formula; symmetry; case; method; remark; result
WO3; P21/c; Ni_i; HSE06 hybrid DFT; -; "shortest Ni–O bond length, q = +3 1.74 angstrom; shortest Ni–O bond length, q = +2 2.06 angstrom; shortest Ni–O bond length, q = 0 2.04 angstrom"
rhombohedral AlLaO3; R-3c; Ni_Al; HSE06 hybrid DFT; this charge state isn't settled; "shortest Ni–O bond length, q = +1 1.87 angstrom; Ni displacement from the ideal lattice site, charge state +1 0.00 angstrom; shortest Ni–O bond length, q = 0 1.88 angstrom; Ni displacement from the ideal lattice site, charge state 0 0.00 angstrom; shortest Ni–O bond length, q = -1 2.01 angstrom; Ni displacement from the ideal lattice site, charge state -1 0.00 angstrom"